Calculated properties

We ran r²SCAN+rVV10 on the etch step (*O)SiF3 + CHF3(g) → *OCHF2 + SiF4(g) (CHF3 breaking the last Si-O back bond; once the site has reacted with 1 HF) on a-SiO2 (4.1 F/nm²) (at the Si that starts bonded to F at 1.56, F at 1.57, F at 1.57 and O at 1.61 Å, whose 1.61 Å bond breaks, 1.45 nm² cell) (remark: one patch of a glass that a learned potential made; one site of one small amorphous model; the surface is metastable, as it has a lower form) and found that its Si-F distance at the transition state (a bond that the reaction forms) is 1.67 Å, its O-C distance at the transition state (a bond that the reaction forms) is 2.34 Å, its fluorine–carbon separation in the transition state for the bond that breaks is 2.61 Å and its silicon–oxygen separation in the transition state for the bond that breaks is 1.73 Å.